## AlN(0001), with three F for every four top Al atoms, surface Al atom (bonded to 3 N and F; 1.8 Å below the adsorbate-free surface's top heavy atom; Al-N 1.86 to 1.93 Å, Al-F 1.90 Å) beside intact adsorbed AlCl3, coverage 1.00 per nm²
r2SCAN on r2SCAN+rVV10 geometries results
remark: the slab has an unscreened polarization field; partly dissociated, with a bond stretched by over 18%; at best metastable, as a reacted form is lower; a bond of the surface opens
Bader charge on Al in the ground state: 2.43 e
Bader charge on Al in the core-hole state, including the charge of the hole: 2.69 e

## Al atom dissolved interstitially in amorphous Al2SiO5, in the 0 charge state, mean over the most stable site of each cell
DFT-r2SCAN results
remark: a learned potential made the glass; charge or spin leaves the guest in some cells
Bader charge of Al: 2.35 e

## bare Al(111) slab, surface Al atom (bonded to 6 Al, and to N of the adsorbate; 0.7 Å above the adsorbate-free surface's top heavy atom) beside the adsorbed product of the step SiH3(NiPr2) → SiH3* + NiPr2*, coverage = 0.91/nm2
r2SCAN on r2SCAN+rVV10 geometries results
remark: the product may have lower forms
Bader charge on Al in the ground state: 1.00 e
Bader charge on Al in the core-hole state, including the charge of the hole: -0.02 e

## non-crystalline SiO2 carrying 4.1 fluorine atoms per nm² of surface, Al atom (bonded to 2 C and Cl, and to F of the surface) of intact adsorbed AlMe2Cl, coverage = 0.69/nm2
r2SCAN on r2SCAN+rVV10 geometries results
remark: one small patch, and a learned potential made the glass; the surface is metastable, as it has a lower form; at best metastable, as a reacted form is lower
Bader charge on Al in the ground state: 2.31 e
Bader charge on Al in the core-hole state, including the charge of the hole: 2.40 e
adsorbate Bader electron gain in the core-hole state (overstates charge transfer): 0.08

## (0001)-oriented α-Al2O3 with its surface hydroxylated to 15.3 bridging OH per nm², Al atom (in C4H10AlO2; bonded to 2 O, and to 3 O of the surface) of the adsorbed product of the step O-AlMe(OiPr)* + H2O2 → O-Al(OMe)(OiPr)* + H2O (earlier: AlMe2(OiPr) monomer binds at O-H and loses Me as CH4), coverage = 0.73/nm2
r2SCAN on r2SCAN+rVV10 geometries results
remark: the product may have lower forms
Bader charge on Al in the ground state: 2.49 e
Bader charge on Al in the core-hole state, including the charge of the hole: 2.94 e
adsorbate Bader electron gain in the core-hole state (overstates charge transfer): 0.29